Simulation summary

r2SCAN run on MgHfN2 (Pnma) finished: D_calc = 7.377 g/cm³, mean distance to the closest neighbouring atom = 2.091 Å, a = 6.368 Å, unit-cell edge length b = 4.418 Å, lattice parameter c = 7.386 Å, avg. NN distance at the Hf site (5 neighbors) = 2.137 Å
r2SCAN run on CaMgSi2N4 (I-4) finished: D_calc = 3.250 g/cm³, mean distance to the closest neighbouring atom = 1.876 Å, a = 4.972 Å, lattice parameter c = 7.301 Å, avg. NN distance at the Mg site (4 neighbors) = 2.200 Å
r2SCAN run on Hg4MgZnSeTe5 (Cm) finished: D_calc = 6.786 g/cm³, mean distance to the closest neighbouring atom = 2.719 Å, a = 15.01 Å, unit-cell edge length b = 4.529 Å, lattice parameter c = 12.80 Å, lattice angle β of the conventional cell = 115.2 degrees
HSE06 run on NaAlAsH (P6_3mc) finished: D_calc = 2.789 g/cm³, mean distance to the closest neighbouring atom = 2.056 Å, a = 3.986 Å, lattice parameter c = 10.90 Å, avg. NN distance at the As site (3 neighbors) = 2.449 Å
r2SCAN run on VMn3In2C2 (P3m1) finished: D_calc = 7.417 g/cm³, mean distance to the closest neighbouring atom = 2.232 Å, a = 3.031 Å, lattice parameter c = 13.21 Å, avg. NN distance at the In site (12 neighbors) = 2.960 Å
r2SCAN run on Ta3C2 (R-3c) finished: D_calc = 14.72 g/cm³, mean distance to the closest neighbouring atom = 2.161 Å, a = 5.448 Å, lattice parameter c = 14.92 Å, avg. NN distance at the Ta site (4 neighbors) = 2.196 Å
r²SCAN+D3(BJ) run on MoW3S4Se4 (P1) finished: D_calc = 7.842 g/cm³, mean distance to the closest neighbouring atom = 2.440 Å, a = 6.458 Å, unit-cell edge length b = 6.458 Å, lattice parameter c = 6.638 Å, mean bond length at the Mo site for 6-fold coordination = 2.466 Å
r2SCAN run on BaPtAl3 (I4mm) finished: D_calc = 6.186 g/cm³, mean distance to the closest neighbouring atom = 2.731 Å, a = 4.485 Å, lattice parameter c = 11.03 Å, mean first-shell distance at the Al site = 2.710 Å
r2SCAN run on Ti6CuRu2Zn3 (Cmmm) finished: D_calc = 6.996 g/cm³, mean distance to the closest neighbouring atom = 2.653 Å, a = 4.358 Å, unit-cell edge length b = 13.08 Å, lattice parameter c = 6.240 Å, mean bond length at the Ru site for 8-fold coordination = 2.645 Å
HSE06 run on PbHg2ZnS4 (I-42m) finished: D_calc = 6.343 g/cm³, mean distance to the closest neighbouring atom = 2.473 Å, a = 6.085 Å, lattice parameter c = 11.34 Å, avg. NN distance at the Pb site (4 neighbors) = 2.833 Å
r2SCAN run on Ba2SF2 (P-3m1) finished: D_calc = 4.589 g/cm³, mean distance to the closest neighbouring atom = 2.769 Å, a = 4.433 Å, lattice parameter c = 7.329 Å, avg. NN distance at the Ba site (4 neighbors) = 2.702 Å
r2SCAN run on TaGeSi (C2/m) finished: D_calc = 10.20 g/cm³, mean distance to the closest neighbouring atom = 2.709 Å, a = 8.939 Å, unit-cell edge length b = 3.323 Å, lattice parameter c = 6.656 Å, lattice angle β of the conventional cell = 111.8 degrees